r2SCAN meta-GGA run on ordered Cu2SiTe2.5S0.5 [Cm, No. 8] finished: density of states within about 0.4 eV of the Fermi level = 0.246 states/eV per atom, highest zone-centre vibration of the computed cell = 362.1 cm⁻¹, energy of mixing from Cu2SiS3 and Cu2SiTe3 in the Imm2 structure = 47.54 meV/atom
DFT-LDA run on Nb3Se [Pm-3n, No. 223] finished: density of states within about 0.4 eV of the Fermi level = 0.563 states/eV per atom